Task: estimate the DFT-PBEsol result for the band of the wag of NH2 bonded to Hf and N (mixed with the N-N stretch of NH2 bonded to Hf and N; one mode per cell) at the reacting site after the step N-HfCl3* + N2H4 → N-HfCl2(NHNH2)* + HCl (earlier: HfCl4 binds at N-H and loses Cl as HCl) on β-Si3N4(0001) with 6.0 NH2 and 6.0 NH per nm² (1.5 nm² cell) (remark: not checked against measurements; the product may have lower forms; rough, from few k-points).
Answer: in-plane IR intensity per cell (x + y) 46 km/mol

Q: What does r²SCAN+rVV10 give for the band of the Si-O stretch of OH bonded to La and Si (mixed with the Si-O stretch of OH bonded to Si; one mode per cell) at the reacting site before the step La-O-H* + HfCl4 → La-O-HfCl3* + HCl (earlier: LaCp3 binds at O-H and loses Cp as CpH, then H2O replaces the grafted group's Cp with OH, releasing CpH (twice)) on (101)-oriented alpha-cristobalite SiO$_2$ with 4.9 Q3 Si-OH surface sites per nm² (A$_{cell}$ = 1.6 nm²) (remark: not checked against measurements; other bonds also changed, which the equation doesn't show)?
A: The infrared band strength per cell for out-of-plane polarisation is 10 km/mol.

Task: estimate the r²SCAN+rVV10 result for the band of the twist of SiH2 bonded to two Ge (one mode per cell) at the reacting site before the step SiH2* → SiH* + H* (bridging neighbouring atoms of two dimers in one row (Ge and Ge)) on 2×1 Si(001) surface (clean except at the reaction site) (A$_{cell}$ = 2.4 nm²) (remark: not checked against measurements).
Answer: infrared band strength per cell for out-of-plane polarisation 0.0 km/mol

Task: estimate the r²SCAN+rVV10 result for the band of the bend of CH bonded to two C and Pt (the 3rd highest in wavenumber of 4 such; one mode per cell) at the reacting site after the step Pt(MeCp)Me3 → C9H15Pt* + H* (Pt(MeCp)Me3 dissociates at a C-H bond of the ring's methyl) on clean Ir(111) surface (A$_{cell}$ = 1.0 nm²) (remark: not checked against measurements; the product may have lower forms).
Answer: infrared band strength per cell for out-of-plane polarisation 0.0 km/mol